Computed values

| Formula | Symmetry | Theory | Result |
|---|---|---|---|
| HfTi3Ga2N2 | P3m1 | PBEsol+DMFT | largest lasting moment of a d shell in the paramagnet 0.081 μB; largest instantaneous moment of a d shell 1.548 μB; mass enhancement of the quasiparticles 1.144 |
| Ni₆SnSb | P-6m2 | DFT-LDA | density of states within about 0.4 eV of the Fermi level 0.763 states/eV per atom; energy of mixing from Ni3Sn and Ni3Sb in the P63/mmc structure -6.315 meV/atom |